Computed values

monoclinic ordered Rb0.5K0.5TlS (space group No. 6); HSE06 (remark: doubtful: it includes the strain energy of another functional's geometry); mixing energy relative to RbTlS and KTlS in the P3m1 structure: 1.183 meV/atom